Q: What does PBEsol on HSE06 geometries give for a substitutional Ir impurity at the Si site (Ir_{Si}) in beta-trisilicon tetranitride (charge -1, spin 1, about Cs symmetry, nucleus: Ir with 5 N at 1.94 to 2.51 Å, part of the defect and with the most spin) (remark: transition-metal guests' couplings missed their lab check; the ground state is unsure; the orbital term is left out, and may be large; the isotropic part lacks core polarization)?
A: The anisotropic ¹⁹³Ir hyperfine constant b (A∥ = a + 2b) is -20.6 MHz.